Calculated properties

* rock-salt InAs (Fm-3m): DFT (LDA) DOS near E_F (about ±0.2 eV) 0.549 states/eV per atom, avg. Fermi velocity v_F 8.723 10⁵ m/s, G_Hill 33.46 GPa, E_VRH 87.58 GPa, elastic stiffness coefficient c11 167.5 GPa, elastic stiffness coefficient c12 30.73 GPa; vs observed: InAs (F-43m): shear modulus = 28 GPa, Young's modulus = 74 GPa
* hafnium zirconium oxide (HfZrO4) (R-3m): DFT-PBEsol total energy with respect to the I41/a structure 21.45 meV per atom